First-principles data

According to PBEsol, trigonal MnFe2Co4Pt2 intermetallic [No. 156] (+1% biaxial strain in the (0001) plane) has a magnetic moment of 1.67 μB/atom.
According to r2SCAN+D3(BJ), trigonal Pt3VSe6Te2 [No. 156] (+2% uniaxial strain along [11-20], other dimensions held) has a magnetic moment of 0.13 μB/atom.
According to PBEsol, tetragonal manganese palladium antimonide MnPd5Sb [No. 123] has a magnetic moment of 0.63 μB/atom.
At the HSE06 level, FeCo3Ge [Cmcm] (at 4 GPa) shows a magnetic moment of 1.60 μB/atom.
At the r2SCAN level, orthorhombic Zr6TiV3Ag2 intermetallic [No. 63] (remark: not the ground state; doubtful) shows a magnetic moment of 0.32 μB/atom.
According to HSE06, rhombohedral caesium hexafluorouranate(V) (CsUF6) [No. 148] has a magnetic moment of 0.12 μB/atom.
At the PBEsol level, Cd2MnPN4 [Amm2] (on the lattice of Zn2MnPN4) shows a magnetic moment of 0.00 μB/atom.
According to PBEsol, trigonal CoPt2Cu2 intermetallic [No. 164] (+1.2% uniaxial strain along [0001]) has a magnetic moment of 0.43 μB/atom.